{"formula": "a single Fe adatom on bare InAs(110)", "xc": "r2SCAN+rVV10", "remark": "the adatom is metastable, as it's lower once it enters or rearranges the surface; it lies within the top layers, so is no ordinary adatom; functionals disagree on its spin", "shortest distance to an As atom at the most stable adsorption site [Å]": 2.43, "perpendicular height over the clean surface's highest atom, in the most favorable site [Å]": -0.38, "Bader charge at the most stable site [e]": 0.49, "size of the adatom's Hirshfeld spin moment at its lowest-energy binding site [μ_B]": 3.23}